Computed values

At the HISS level, near-interface O vacancy in Al$_{2}$SiO$_{5}$/GaN(0001) (0.8 Å into the amorphous Al2SiO5 from interface 1, the Ga face, (0001), of GaN against Al2SiO5, total charge 0, reaction: the O vacancy + H2 → 2 H on its cations) (remark: one path at one site in one model; the reactants have a lower arrangement; not checked against measurements) shows an initial-state energy on the reaction path, measured from the bare neutral site and isolated H$_{2}$ of 1.04 eV.

According to DFT (r2SCAN), an O vacancy near the interface of SiO2 on the polar faces of Al0.25Ga0.75N (3.0 Å into the amorphous SiO2 from interface 1, the metal face, (0001), of Al0.25Ga0.75N against SiO2, total charge 0, reaction: Si-Si + H2 → Si-H + H-Si) (remark: one path at one site in one model; not checked against measurements) has an initial-state energy on the reaction path, measured from the bare neutral site and isolated H$_{2}$ of 0.67 eV, a TS energy referenced to the separated reactants, neutral site and gas-phase H$_{2}$ of 1.22 eV and a relative energy of the final state (zero: separated neutral site and H$_{2}$ gas molecule) of -0.63 eV.

At the HISS level, a regular Al-O bond near the interface of amorphous Al2O3 on monolayer WSe2 (1.8 Å into the amorphous Al2O3 from interface 1, total charge 0, reaction: among the atoms of Al-O + H2, a step that breaks Al-O and H-H and forms Al-H, Al-O and O-H) (remark: one path at one site in one model; an end point may not be fully relaxed; not checked against measurements) shows an initial-state energy on the reaction path, measured from the bare neutral site and isolated H$_{2}$ of 0.67 eV.

According to RPBE, a missing oxygen atom near the interface of o-Hf$_{0.5}$Zr$_{0.5}$O$_{2}$(100) on a-Al$_{2}$O$_{3}$ (1.3 Å into the amorphous Al2O3 from interface 1, total charge 0, reaction: the O vacancy + H2 → 2 H on its cations) (remark: one path at one site in one model; the H2 is bound to the site; the reactants have a lower arrangement; not checked against measurements) has an initial-state energy on the reaction path, measured from the bare neutral site and isolated H$_{2}$ of 1.81 eV.